First-principles data

Q: What does HISS give for the point defect O_i in ordered Hf0.5Zr0.5O2 (No. 7) (spin-polarized, total moment 0 μB at charge state 0 and 1 μB at charge state -1) (remark: a lower electronic state was found; one charge is never the lowest (negative U); such values missed their lab check)?
A: The Franck-Condon photoionization energy for electron release from charge -1 is 6.36 eV.

Q: What does rev-vdW-DF2 give for the reaction CH3CH2I* → CH3CHI* + H* on Mo(110) precovered with 10.7 F per nm² (1.12 nm² cell) (remark: this method missed its lab check on clean surfaces' barriers; the layer rearranges into a higher form than its reference, and a lower one may exist; an adsorbed state may be short-lived; the layer has a lower arrangement that the search missed)?
A: The activation energy of the reverse reaction from the separately adsorbed products is 1.11 eV.

Q: What does RPBE give for Ti diffusion along the Σ7 (321)[-111] symmetric tilt grain boundary in fcc Al (remark: the same calculation in r2SCAN missed its lab check)?
A: The energy of substitutional Ti relative to the lowest-energy Ti configuration there is 0.00 eV and the ΔE of the Ti interstitial or interstitialcy vs. the most stable Ti configuration there is 0.31 eV.

Task: estimate the GGA-PBEsol result for the band of the bend of CH bonded to two C and Ru (mixed with the C-C stretch of CH bonded to two C and Ru; the 4th highest in wavenumber of 6 such; 2 modes per cell) at the reacting site after the step RuCp2 → Ru(C5H5)* + C5H5* on adsorbate-free Cu(111) (cell covering 0.9 square nanometres) (remark: not checked against measurements; the product may have lower forms).
Answer: IR intensity per cell from the dynamic dipole normal to the surface 0.7 km/mol

Q: What does r²SCAN give for an Rh atom dissolved interstitially in amorphous SiBCN with 8% H content (in charge state +1, mean value across supercells) (remark: the glass is a bond-switching model; a saddle is unconfirmed)?
A: The Bader charge of Rh at the transition state of migration is 0.05 e, the net spin moment at the transition state of migration is 0.7 Bohr magnetons, the shortest interatomic distance to Rh at the migration transition state is 2.16 angstrom and the E_strain(TS) of the amorphous host, migration is 2.25 eV.

Task: estimate the ωB97M(2) with measured sublimation enthalpies result for the reaction Ir(CH2CHCHCH2)Cp(g) + 1/2 CH3CH2OH(g) → Ir(s) + CpH(g) + CH2CHCHCH2(g) + 1/2 CH3CHO(g) (remark: the same calculation in ωB97M-V missed its lab check).
Answer: ΔH(298 K) of reaction 0.94 eV

Q: What does PBEsol on r2SCAN+rVV10 geometries give for an m-ZrO2 (-111) slab in vacuum (P21/c, 6 cation layers) (Zr-site Ca doping in the outermost metal layer, 1 Ca and 1 vacant O site per 44 Å² of film, uncapped) (remark: not checked against measurements)?
A: The dopant solution energy per Ca atom, rock-salt CaO consumed and monoclinic ZrO2 released is -0.585 eV per Ca and the doping-induced change in the vacuum level difference (dopant-side surface minus opposite surface) is -0.81 eV.

Task: estimate the HSE06 ΔSCF on r2SCAN+rVV10 geometries result for an O atom (bonded to H and C; donating an H bond to O) of intact adsorbed acetic acid on bare, unpassivated amorphous Al2O3 (adsorption density 0.90 nm⁻²) (remark: not checked against measurements; one small patch, and a learned potential made the glass; at best metastable, as a reacted form is lower).
Answer: BE(O 1s) − BE(O 1s of O bonded to H and C in gaseous AcOH) -0.10 eV

Task: estimate the harmonic transition-state theory on rev-vdW-DF2 result for the reaction SiCH3* → CH3* + Si* on Si-terminated NiSi2(111) precovered with 5.2 CH3 per nm² (1.15 nm² of surface per periodic cell) (remark: this method missed its lab check on clean surfaces' barriers).
Answer: lg(k_fwd/s⁻¹) at 200 °C 2.0, lg(k_fwd/s⁻¹) at 300 °C 3.9, lg(k_fwd/s⁻¹) at 400 °C 5.3 and 300 °C reverse rate constant per site at unit coverages, log10(k/s⁻¹) 2.4

Q: What does r²SCAN give for an O atom (bonded to 3 Ga; 2.70 Å from the defect) at an O vacancy with one H 2.9 Å away (charge -1; as H on metal; the missing O was bonded to 3 Ga; the metals nearest to the vacant site are Ga at 1.3 Å, Ga at 1.6 Å, Ga at 2.6 Å, Ga at 3.5 Å and Ga at 3.5 Å) in amorphous Ga2O3 (remark: such values missed their lab check; a learned potential made the glass; metals trap two of the electrons)?
A: The ¹⁷O quadrupolar coupling constant C_Q is 5.07 MHz and the ηQ is 0.42.

Q: What does RPBE//rev-vdW-DF2 give for the reaction C2H4* → CH2CH* + H* on Al-terminated D023-ZrAl3(110)?
A: The intrinsic activation energy of the surface step, from the adsorbed reactant is 1.33 eV and the transition-state energy referenced to the vapour-phase reactant is 0.78 eV.

Task: estimate the LAK on r2SCAN geometries result for an In atom (bonded to 6 O at 2.07 to 2.26 Å) in amorphous 3:2:1 indium-gallium-zinc oxide (no defects, quench #8) (remark: such values missed their lab check, which had only other elements; a learned potential made the glass).
Answer: C_Q (e²qQ/h) of ¹¹⁵In 145 MHz

Task: estimate the HSE06-D3(BJ)//r2SCAN+rVV10 result for the etch step XeF2(g) → F (on 1 Si) + XeF (on 1 Ge) (XeF2 breaking its Xe-F bond) on Si0.5Ge0.5(100)-p(2×2) buckled-dimer surface, no adsorbates (computational cell spanning 1.22 nm² in the surface plane) (remark: its k-points omit Γ, so the gap may be too wide; one random arrangement of the alloy).
Answer: calculated band gap of the thin slab before the reaction step, including surface states 0.92 eV, slab HOMO energy vs. vacuum before the reaction step -5.43 eV, pre-reaction lowest unoccupied energy level of the slab with respect to vacuum -4.51 eV and calculated band gap of the thin slab with adsorbed products, including surface states 1.06 eV

Task: estimate the ωB97M-V//ωB97X-D3(BJ) result for the gas-phase abstraction Ni(Me-amd)2 + OH → Ni(CH3NC(CH2)NCH3)(Me-amd) + H2O (Me-amd: N,N'-dimethylacetamidinate) (remark: this method missed its lab check on transition metals' reaction enthalpies).
Answer: H(products) − H(reactants) at 298 K -82.0 kJ/mol, reaction free energy ΔG at 100 °C and 1 bar -88.8 kJ/mol, reaction free energy ΔG at 200 °C and 1 bar -90.8 kJ/mol, reaction free energy ΔG at 300 °C and 1 bar -93.0 kJ/mol and reaction free energy ΔG at 400 °C and 1 bar -95.1 kJ/mol

Task: estimate the r2SCAN on HSE06 geometries result for the (V_Y + N_O) complex in cubic yttrium(III) oxide (No. 206) (charge -3, spin 1/2, on the Y site with 6 O at a mean 2.28 Å, about C1 symmetry, nucleus: O with 4 Y at 2.27 to 2.29 Å, 3.15 Å from the atom with the most spin) (remark: in a test radical the isotropic part was over 25% off the all-electron value).
Answer: a_iso(¹⁷O) -2.45 MHz and ¹⁷O anisotropic hfi parameter (A∥ − a)/2 -1.53 MHz

Q: What does RPBE//rev-vdW-DF2 give for HCHO adsorbed on the Rh(111) surface with 1.9 preadsorbed acetylacetonate ligands per nm² (1.57 nm² cell, acac: acetylacetonate) (remark: the same calculation in rev-vdW-DF2 missed its lab check on clean surfaces; the clean surface's cell may differ in width)?
A: The ΔΔE_ads vs. clean surface (positive = weaker binding) is 0.13 eV.

Task: estimate the r2SCAN+rVV10 result for the reaction Ge2H6(g) → Ge2H5* + H* (dissociative adsorption) at facing atoms of two dimer rows (bare Si and bare Si) on adsorbate-free Si(001)-(2 × 1) (calculated in a cell of 2.36 square nanometers) (remark: a state with two lone dangling bonds may have a lower, spin-polarized form).
Answer: Ge–Si interatomic distance for the new bond in the product structure 2.38 angstrom and H–Si interatomic distance for the new bond in the product structure 1.49 angstrom

Q: What does rev-vdW-DF2 give for Ta(CH3)3Cl2* on Si-terminated TaSi2(10-12) precovered by CH3* at 6.5 nm⁻² (1.53 nm² of surface per periodic cell) (remark: this method missed its lab check on clean surfaces; the surface itself rearranges)?
A: The E_ads (negative if bound) is -0.47 eV.

Task: estimate the r²SCAN result for an O atom (bonded to 1 In, 1 Ga and 2 Zn; to 2 In, 1 Ga and 1 Zn without the defect; 2.45 Å from the defect) at interstitial H (charge -1; as H on metal; nearest metals In at 1.8 Å, Ga at 1.9 Å, In at 2.5 Å, Zn at 2.6 Å and In at 3.2 Å) in amorphous 2:3:1 indium-gallium-zinc oxide (remark: not checked against measurements; a learned potential made the glass; usually not the lowest form at this charge; without the cell's charged background, about 0.2 eV higher per unit of positive charge; with the core hole its sign may differ).
Answer: initial-state ΔBE(O 1s) vs. the O mean in the defect-free film 0.57 eV and O 1s binding energy shift in the initial-state approximation, relative to the same atom without the defect -0.08 eV

Q: What does LAK on r2SCAN geometries give for a Zn atom (bonded to 4 O at 1.91 to 2.30 Å) in gallium zinc oxide (amorphous, 1 Ga per 5 Zn) (no defects, quench #7) (remark: such values missed their lab check; a learned potential made the glass)?
A: The ⁶⁷Zn quadrupole coupling C_Q (eQV_zz/h) is 27.9 MHz.

Task: estimate the PBEsol ΔSCF on HSE06 geometries result for an O atom (bonded to 2 Al at 1.84 to 1.85 Å and 1 In at 2.13 Å; 3.7 Å from the defect's centre; 1.6 Å into the amorphous Al2O3 from the interface) at an O vacancy with added 2 H (charge +4; 0.3 Å into the amorphous InGaZn4O7 from the interface) in a stack of amorphous Al2O3 on an amorphous InGaZn4O7 substrate (remark: atoms' shifts narrowly missed their lab check; one small model of the interface; includes a wider rearrangement of the stack; an unsure alignment; atoms move off their sites; the passivant doesn't stay bonded at the defect).
Answer: O 1s binding energy shift relative to the average inside the defect-free amorphous Al2O3 0.53 eV, initial-state term of the O 1s XPS chemical shift, measured from the mean peak position within the amorphous Al2O3 layer of the model without the defect 1.11 eV and final-state contribution to the O 1s core-level shift relative to the mean line inside defect-free amorphous Al2O3 -0.58 eV

Task: estimate the optB86b-vdW on r2SCAN geometries result for the point defect W_Si in niobium disilicide (No. 180) (remark: not checked against measurements).
Answer: defect formation energy of dissolved W, chemical potentials fixed by bulk W and bulk Si 2.61 eV

Task: estimate the optB88-vdW//rev-vdW-DF2 result for CH3F adsorbed on Al-terminated Ni2Al3(10-11) (remark: the same calculation in rev-vdW-DF2 missed its lab check).
Answer: E_ads (negative if bound) -0.40 eV and formation energy relative to CH4(g), HF(g) and H2(g) 0.67 eV

Task: estimate the r2SCAN on HSE06 geometries result for the (Ti_Si + Si_N) complex in β-trisilicon tetranitride (charge +3, spin 1, on the N site with 3 Si at a mean 1.74 Å, about Cs symmetry, nucleus: Ti with 6 N at 2.47 to 2.61 Å and 3 Si at 2.71 to 2.80 Å, part of the defect and with the most spin) (remark: transition-metal guests' couplings missed their lab check; the orbital term is left out, and may be large; in a test radical the isotropic part was over 25% off the all-electron value).
Answer: axial component of the ⁴⁷Ti hyperfine tensor, (A∥ − a_iso)/2 -3.71 MHz